crystal, symmetry, theory, result
tetragonal La2Ni4GeP3, "P4mm, #99", r²SCAN, 450 nm reflectance 40 %; 550 nm reflectance 46 %; 633 nm reflectance 53 %; 650 nm reflectance 53 %
Re2O5(SO4)2, Pba2, r2SCAN+rVV10, stiffness matrix element C44 21.2 GPa; stiffness matrix element C55 15.9 GPa; stiffness matrix element C66 40.1 GPa
tetragonal TaVPt2, "P4/mmm, #123", r²SCAN, N_5d(EF) of Ta in states/(eV·Ta atom) 0.57; N_3d(EF) of V in states/(eV·V atom) 1.52; N_5d(EF) of Pt in states/(eV·Pt atom) 0.21
orthorhombic Hg2O2HBr, "Cmmm, #65", HSE, calculated band gap Eg 2.20 eV
NbW3S8, Pmm2, r2SCAN+rVV10, modulus of rigidity 39.2 GPa; Young's modulus (Y) 96.8 GPa; Poisson ratio (ν) 0.23; density 6.78 g/cm^3; modulus of hydrostatic compression 44.5 GPa; universal anisotropy index A^U 6.4
K2USb2Se6, C2/m, r2SCAN+rVV10 shifted to the HSE06 gap, calculated absorption onset relative to the band gap 0.59 eV; threshold energy for direct absorption of 10 per micrometer 3.14 eV; direct absorption coefficient at 589 nm 0.32 per μm; ideal solar cell efficiency for a 0.5 μm thick absorber with direct absorption only 11.4 %
tetragonal La8Si5As, "I-4, #82", r²SCAN, stiffness matrix element C11 99.8 GPa; stiffness matrix element C12 32.3 GPa; stiffness matrix element C13 30.9 GPa; stiffness matrix element C33 98.8 GPa; stiffness matrix element C44 25.6 GPa; stiffness matrix element C66 26.4 GPa
orthorhombic LuSI, "Pmmn, #59", r2SCAN+rVV10, average Bader volume per Lu atom 14.2 Å³; average Bader volume per S atom 30.9 Å³; average Bader volume per I atom 51.2 Å³
tetragonal Ca2Pd5InAl2, "P4/mbm, #127", r²SCAN, interband contribution to ε2 at 0.5 eV 95; interband contribution to ε2 at 0.75 eV 57; interband contribution to ε2 at 1 eV 43; interband contribution to ε2 at 1.25 eV 35; interband contribution to ε2 at 1.5 eV 20; interband contribution to ε2 at 2 eV 12
HgZnS2, P3m1, r²SCAN, E above hull 56 meV atom⁻¹; cohesion energy 2.52 eV per atom; density 6.06 g/cm^3; heat of formation with spin-orbit effects included -0.565 eV per atom
orthorhombic Sn3BiAs4, "Cmmm, #65", r2SCAN+rVV10, E_form -0.05 eV per atom
MgInGaF6, P312, r²SCAN, electron density-of-states effective mass 1.9 mₑ; NC (300 K) 6.4e+19 cm⁻³; E_CB2 − E_CB1 1.36 eV; effective mass of holes 1.7 mₑ; effective hole mass for density of states calculations 2.6 mₑ; Nv at 300 K 1.1e+20 cm⁻³